First-principles data

r²SCAN gives a freestanding (001) thin film (t = 0.71 nm) of titanium silicide TiSi₂ (#63) (at 300 K, for charge transport in the [100] direction in a slab of 4 atomic planes) (remark: not checked against measurements) a ballistic conductance per width (Fermi level shifted by -0.2 eV) of 4.55 G₀/nm, a ballistic conductance per width (Fermi level shifted by -0.1 eV) of 4.63 G₀/nm, a ballistic conductance per width (Fermi level shifted by +0.1 eV) of 4.20 G₀/nm and a ballistic conductance per width (Fermi level shifted by +0.2 eV) of 3.50 G₀/nm.